DFT results

[DFT (r2SCAN)] trigonal ordered Si₀.₅Ge₀.₂₅Sn₀.₂₅ (P3m1, No. 156), neutral Sn-on-Si antisite (SnSi) (next to 3 Ge and 1 Si), 32-atom cell: mean radial displacement of the defect's first coordination shell (positive outward) = 0.144 Å, largest displacement magnitude among host-lattice atoms = 0.158 Å
[DFT (r2SCAN)] rhombohedral Ca₃La₃Pb₂ (R3̄m, No. 166), neutral Ca-on-La antisite (CaLa), 32-atom cell: mean radial displacement of the defect's first coordination shell (positive outward) = 0.012 Å, largest displacement magnitude among host-lattice atoms = 0.097 Å
[rVV10] Hf3TaSe7Te (P3m1), neutral Se vacancy (site 5 of 7), 36-atom cell: mean radial displacement of the defect's first coordination shell (positive outward) = 0.304 Å, largest displacement magnitude among host-lattice atoms = 0.329 Å
[DFT (PBEsol)] monoclinic ordered Ga₀.₄Al₀.₆As₀.₆Sb₀.₄ (Cm, No. 8), neutral vacancy on the As sublattice (VAs) (site 3 of 3), 30-atom cell: mean radial displacement of the defect's first coordination shell (positive outward) = -0.403 Å, largest displacement magnitude among host-lattice atoms = 1.056 Å
[DFT (PBE)] Mg4GeSiO8 (P3m1), neutral Ge-on-Mg antisite (site 1 of 2), 28-atom cell: mean radial displacement of the defect's first coordination shell (positive outward) = 0.148 Å, largest displacement magnitude among host-lattice atoms = 0.199 Å
[DFT (PBE)] trigonal As₂GaIn₂P (P3m1, No. 156), neutral vacancy on the P sublattice (VP), 24-atom cell: mean radial displacement of the defect's first coordination shell (positive outward) = -0.091 Å, largest displacement magnitude among host-lattice atoms = 0.217 Å
[DFT (r2SCAN)] BAl3P2As2 (P3m1), neutral P vacancy (next to 4 Al), 32-atom cell: mean radial displacement of the defect's first coordination shell (positive outward) = -0.149 Å, largest displacement magnitude among host-lattice atoms = 0.235 Å
[DFT (PBEsol)] tetragonal ordered Sn₀.₂Si₀.₈C (I4̄, No. 82), neutral vacancy on the C sublattice (VC) (next to 3 Si and 1 Sn), 30-atom cell: mean radial displacement of the defect's first coordination shell (positive outward) = -0.053 Å, largest displacement magnitude among host-lattice atoms = 0.282 Å
[DFT (PBE)] monoclinic bismuth tetratitanate (C2/m, No. 12), neutral vacancy on the Bi sublattice (VBi), 34-atom cell: mean radial displacement of the defect's first coordination shell (positive outward) = 0.298 Å, largest displacement magnitude among host-lattice atoms = 0.632 Å
[PBE+D3(BJ)] ZrTiBr3Cl3 (P31m), neutral Br vacancy, 24-atom cell: mean radial displacement of the defect's first coordination shell (positive outward) = 0.305 Å, largest displacement magnitude among host-lattice atoms = 0.388 Å
[DFT (LDA)] triclinic ordered Si₀.₅Sn₀.₅ (P1, No. 1), neutral vacancy on the Sn sublattice (VSn) (site 4 of 4), 32-atom cell: mean radial displacement of the defect's first coordination shell (positive outward) = -0.625 Å, largest displacement magnitude among host-lattice atoms = 2.227 Å
[DFT (PBEsol)] tetragonal AgCuIn₂S₄ (P4̄m2, No. 115), neutral vacancy on the Ag sublattice (VAg), 32-atom cell: mean radial displacement of the defect's first coordination shell (positive outward) = -0.161 Å, largest displacement magnitude among host-lattice atoms = 0.166 Å
[DFT (PBEsol)] orthorhombic AgAuLi₂O₂ (Fmmm, No. 69), neutral vacancy on the Au sublattice (VAu), 36-atom cell: mean radial displacement of the defect's first coordination shell (positive outward) = 0.080 Å, largest displacement magnitude among host-lattice atoms = 0.175 Å
[r2SCAN+D3(BJ)] WSeS (P-6m2), neutral S vacancy (site 2 of 2), 36-atom cell: mean radial displacement of the defect's first coordination shell (positive outward) = -0.029 Å, largest displacement magnitude among host-lattice atoms = 0.053 Å
[DFT (LDA)] EuCuAs (P63/mmc), neutral As vacancy, 24-atom cell: mean radial displacement of the defect's first coordination shell (positive outward) = -0.013 Å, largest displacement magnitude among host-lattice atoms = 0.030 Å
[DFT (PBE)] Na6CdCl8 (Fm-3m), neutral Cd-on-Na antisite, 30-atom cell: mean radial displacement of the defect's first coordination shell (positive outward) = 0.093 Å, largest displacement magnitude among host-lattice atoms = 0.103 Å